Calculated properties

With r2SCAN+rVV10, we obtain for a free-standing (11-20) film of 8 cation layers cut from wurtzite (P63mc) AlN (bare) (remark: not checked against measurements) a mean bond length of N bound to 3 cations (at the surface) of 1.81 Å and a mean Bader charge of N bound to 3 cations (at the surface) of -2.35 e.
Calculations on a free-standing (100) film of 3 cation layers cut from body-centred tetragonal (P42/mnm) GaN (Miller indices referred to a 5.5 × 5.5 × 3.2 Å cell, clean surface) with r2SCAN+rVV10 (remark: not checked against measurements) yield a mean bond length of N bound to 3 cations (at the surface) of 1.85 Å, a mean Bader charge of N bound to 3 cations (at the surface) of -1.57 e, a mean bond length of N bound to 4 cations (at the surface) of 1.95 Å and a mean Bader charge of N bound to 4 cations (at the surface) of -1.61 e.